DFT results

[r²SCAN+rVV10] RuAl(110) in contact with Zr-terminated CaZrO₃(010) (remark: this method failed a lab check: a work of adhesion's change between two substrates): interface separation energy = 1.47 J m-2, min(W_sep, 2γ_metal) = 1.47 J m-2, equilibrium wetting angle θeq = 117 deg
[r²SCAN+rVV10] P6₃mc KSnAs(101̄0) with a R3̄c TeO₃(112̄0) overlayer: work of separation per unit area = 1.79 J m-2, minimum distance across the interface d_min = 2.02 angstrom, interface dipole = 4.54 eV
[r²SCAN+rVV10] Fm3̄m Pd(111) with a Fm3̄m Rh(111) overlayer: work of separation per unit area = 4.47 J m-2, minimum distance across the interface d_min = 2.71 angstrom, work function of the film minus that of the substrate = -0.15 eV
[r²SCAN+rVV10] Co(0001) in contact with C49-type TiSi₂(111) (remark: this method failed its lab check): interface separation energy = 3.79 J m-2, min(W_sep, 2γ_metal) = 3.79 J m-2, equilibrium wetting angle θeq = 61 deg